Computed values

Ti11PbAl4O2 in Pm, far pair
functional: DFT-PBEsol
interaction energy of the pair (negative for attraction): -0.368 eV

Ga3B15P16O2 in No. 8, middle pair
functional: DFT-HSE06
remark: doubtful: it includes the strain energy of another functional's geometry
interaction energy of the pair (negative for attraction): -5.775 eV

Sc3Hf9Al22Ga2 intermetallic in No. 1, middle pair
functional: DFT-r2SCAN
remark: doubtful: the reference from which the result counts may be unsound
interaction energy of the pair (negative for attraction): -0.011 eV

Ca10PbSb5 (calcium lead antimonide) in No. 38, far pair
functional: DFT (LDA)
remark: doubtful: it includes the strain energy of another functional's geometry
interaction energy of the pair (negative for attraction): -0.064 eV

Zr7TaAu2C4As2 in No. 8, far pair
functional: DFT-PBEsol
remark: doubtful: the cell, or its vacuum, may be too small for this result
interaction energy of the pair (negative for attraction): 0.012 eV

Ta11TiAl3C9 (tantalum titanium aluminum carbide) in No. 8, close pair
functional: DFT-PBEsol
remark: doubtful: the reference from which the result counts may be unsound
interaction energy of the pair (negative for attraction): 0.302 eV

Y8SbB18 in C2/m, close pair
functional: PET-OMat-S (machine-learned potential)
interaction energy of the pair (negative for attraction): 0.169 eV

Cu4Al7NiO16 (copper aluminum nickel oxide) in No. 20, middle pair
functional: PET-OMat-S (machine-learned potential)
remark: doubtful: the cells may differ in a second way, such as a distortion that only some of them made, so their differences needn't come from the stated change
interaction energy of the pair (negative for attraction): 0.103 eV

Na6P2SbSe7 in No. 160, far pair
functional: SevenNet-0+D3(BJ) (machine-learned potential)
interaction energy of the pair (negative for attraction): 0.201 eV

ordered Cs2TlRhBr0.5Cl5.5 in No. 6, middle pair
functional: r2SCAN+SOC
remark: doubtful: it includes the strain energy of another functional's geometry
interaction energy of the pair (negative for attraction): -0.002 eV

Be25As2Te27 in No. 160, far pair
functional: OFR2
remark: doubtful: it includes the strain energy of another functional's geometry
interaction energy of the pair (negative for attraction): -0.242 eV

Zr7TiCo4 in C2/m, close pair
functional: MACE-MPA-0 (machine-learned potential)
interaction energy of the pair (negative for attraction): -0.079 eV

Ta9Zn2Pd25 intermetallic in No. 8, close pair
functional: PET-OMAD-S (machine-learned potential)
interaction energy of the pair (negative for attraction): 0.297 eV

Pt5Se7STe2 in P-1, close pair
functional: DFT (LDA)
remark: doubtful: it includes the strain energy of another functional's geometry
interaction energy of the pair (negative for attraction): -0.021 eV

Sr3Sn12P2Se13 in No. 1, far pair
functional: DFT-PBEsol
remark: doubtful: the reference from which the result counts may be unsound
interaction energy of the pair (negative for attraction): -0.072 eV

K3Ag3Os3I2Cl16 in P1, close pair
functional: MS1
remark: doubtful: it includes the strain energy of another functional's geometry
interaction energy of the pair (negative for attraction): -0.048 eV

Na7PbLi8S8 (sodium lead lithium sulfide) in No. 8, far pair
functional: DFT-PBEsol
interaction energy of the pair (negative for attraction): -0.303 eV

Y25Sb5Se18Cl2 in No. 1, far pair
functional: DFT-PBEsol
remark: doubtful: the reference from which the result counts may be unsound
interaction energy of the pair (negative for attraction): -0.203 eV

In4Ga4Te7I in No. 8, close pair
functional: MS0
remark: doubtful: it includes the strain energy of another functional's geometry
interaction energy of the pair (negative for attraction): 0.198 eV

HfNb5Mn4Ru2 in I4mm, far pair
functional: BEEF-vdW
remark: doubtful: it includes the strain energy of another functional's geometry
interaction energy of the pair (negative for attraction): -0.170 eV

La6In2Au10Ag3Ga9 in No. 3, far pair
functional: PET-MAD-S 1.6 (machine-learned potential)
remark: doubtful
interaction energy of the pair (negative for attraction): 0.100 eV

V9Zn2Si16 in P1, close pair
functional: DFT-HSE06
remark: doubtful: it includes the strain energy of another functional's geometry
interaction energy of the pair (negative for attraction): 0.148 eV

Ir4NbSn7 intermetallic in No. 38, middle pair
functional: DFT-HSE06
remark: doubtful: it includes the strain energy of another functional's geometry
interaction energy of the pair (negative for attraction): 0.161 eV

Hf4Zn5GaAl6 intermetallic in No. 8, close pair
functional: optB88-vdW
remark: doubtful: it includes the strain energy of another functional's geometry
interaction energy of the pair (negative for attraction): 0.033 eV

Zn8CdSe9 (zinc cadmium selenide) in No. 8, middle pair
functional: r2SCAN+rVV10
interaction energy of the pair (negative for attraction): -0.058 eV

NiSb7Te6 in No. 8, far pair
functional: DFT-HSE06
remark: doubtful: it includes the strain energy of another functional's geometry
interaction energy of the pair (negative for attraction): -0.808 eV

Ca5LaAg4Ga2 intermetallic in No. 107, far pair
functional: DFT (LDA)
remark: doubtful: it includes the strain energy of another functional's geometry
interaction energy of the pair (negative for attraction): -0.172 eV

Ga2Al5SiP2Sb6 in No. 1, far pair
functional: DFT-PBEsol
remark: doubtful: the reference from which the result counts may be unsound
interaction energy of the pair (negative for attraction): -0.089 eV

Be8PO7 in No. 9, middle pair
functional: DFT-PBEsol
remark: doubtful: the cell, or its vacuum, may be too small for this result
interaction energy of the pair (negative for attraction): -1.267 eV

Ti8Ta2Al4C5Cl in No. 8, far pair
functional: DFT-r2SCAN
remark: doubtful: the reference from which the result counts may be unsound
interaction energy of the pair (negative for attraction): 0.263 eV

Pt9Ge5As in P21/m, middle pair
functional: PET-OMat-S (machine-learned potential)
interaction energy of the pair (negative for attraction): 0.024 eV

Hf7PdN8 in Cm, far pair
functional: DFT-HSE06
remark: doubtful: it includes the strain energy of another functional's geometry
interaction energy of the pair (negative for attraction): -0.541 eV